Simulation summary

Q: What does hybrid DFT (HSE06) give for CsRbBr2F2 [I4mm] (external pressure of 3 GPa)?
A: The calculated band gap is 3.84 eV.

Task: estimate the EV93 result for SrAl2S4 [I422].
Answer: hole mass (harmonic mean over directions) 1.568 m_e

Q: What does PET-MAD-S 1.6 (machine-learned potential) give for LiZnSH [R-3m]?
A: The lowest optical phonon at the zone centre (negative if imaginary) is 64.33 cm⁻¹.

Q: What does DFT (r2SCAN) give for potassium thallium iodide (KTlI2) [R3m] (+3% axial strain in the [11-20] direction) (remark: without LO-TO splitting)?
A: The highest zone-center phonon is 107 cm⁻¹.

Q: What does DFT (r2SCAN) give for Fe2Al3 intermetallic [P-3m1] (remark: not the ground state)?
A: The magnetic moment is 0.84 μB per atom.

Q: What does HSE06+D3(BJ) give for HfTiTe4 [P2/m]?
A: The density of states within about 0.2 eV of the Fermi level is 0.234 states/eV per atom, the shear modulus (Hill average) is 32.48 GPa, the Young's modulus (Hill average) is 76.57 GPa and the Poisson's ratio (Hill average) is 0.179.

Task: estimate the DFT-PBEsol result for InGa2P2Sb [Imm2] (-0.75% axial strain in the [010] direction) (remark: without LO-TO splitting).
Answer: highest zone-center phonon 331 cm⁻¹

Q: What does DFT (r2SCAN) give for D019 Ti3Ga?
A: The density is 5.481 g/cm³, the mean distance to the nearest neighbour is 2.784 Å, the lattice constant a is 5.685 Å, the lattice constant c is 4.619 Å and the mean distance from the Ga site to its 12 nearest neighbours is 2.827 Å.
In experiments on it, a = 5.75, c = 4.636 Å (α2, D0_19).

Task: estimate the DFT-PBEsol result for ZnZrF6 (zinc hexafluorozirconate) [R-3] (-0.8% axial strain in the [0001] direction).
Answer: mean transverse strain 0.323 %

Task: estimate the DFT (r2SCAN) result for SnB2TiO6 [R-3].
Answer: lowest optical phonon at the zone centre (negative if imaginary) -81.83 cm⁻¹, mean electronic relative permittivity 5.332, long-wavelength refractive index (mean over directions) 2.309 and birefringence (extraordinary less ordinary index) -0.055

Q: What does rigid-ion Morse (force field) give for Sn3SiO8 [P-4m2] (at 2.5 GPa)?
A: The volume is 12.1 Å³ per atom.

Q: What does DFT (LDA) give for Ti3Ru intermetallic [Pm-3n]?
A: The lowest optical phonon at the zone centre (negative if imaginary) is 88.48 cm⁻¹.

Q: What does DFT (r2SCAN) give for barium iridium oxide (BaIr2O6) [P-31m]?
A: The lattice constant a is 5.317 Å, the lattice constant c is 5.542 Å, the density is 7.559 g/cm³, the mean distance to the nearest neighbour is 2.036 Å and the mean distance from Ir to its 6 nearest neighbours is 1.953 Å.

Q: What does DFT-PBEsol give for NaAsSe2 [R-3m]?
A: The elastic constant C33 is 66.17 GPa, the elastic constant C44 is 25.41 GPa, the Poisson's ratio (Hill average) is 0.246, the longitudinal speed of sound in a polycrystal is 4.170 km/s, the transverse speed of sound in a polycrystal is 2.421 km/s and the elastic Debye temperature is 282.8 K.

Task: estimate the HSE06+D3(BJ) result for Sn3SeS5 [R3].
Answer: volume 22.3 Å³ per atom

Q: What does WC give for cadmium zinc oxide (Cd3ZnO4) [P-43m] (+1% (110) biaxial strain)?
A: The volume is 15.2 Å³ per atom.